* BaZnGa$_{2}$Ge (C2): PET-OMat-S (machine-learned potential) transverse speed of sound in a polycrystal 1.963 km/s, elastic Debye temperature 228.8 K
* Ga$_{2}$TeSe (P3m1): SevenNet-0+D3(BJ) (machine-learned potential) elastic constant C44 6.98 GPa, Poisson's ratio (Hill average) 0.320
* Bi₂RuScO₆ (P4/mmm, #123): MACE-MPA-0 (machine-learned potential) volume 13.1 Å³/atom
* Ca3MgS4 (Cmmm): r²SCAN volume 21.8 Å³/atom